Crystal; Space group; Case; Theory; Remark; Cell spin magnetic moment [μ_B]; Maximum local spin moment [μ_B]
Sb₄SSe₂Te₃; -; bismuth substitutional on selenium (6-fold site) in a sheet, site fraction 1/4; r2SCAN+rVV10; doubtful; 1; 0.168
trigonal Ga₂AlP₂As; P3m1; neutral arsenic vacancy, periodic cell with 24 atoms; DFT-PBE; doubtful: the moment doesn't fit the electron count, so bands are partly filled on this k-mesh; 0.791; 0.073